Computed values

Task: estimate the DFT (r2SCAN) result for triclinic Y2TaNbO8 (space group P1) (remark: doubtful: it includes the strain energy of another functional's geometry).
Answer: ΔE_mix vs. P21 YNbO4 and P21 YTaO4 0.131 meV/atom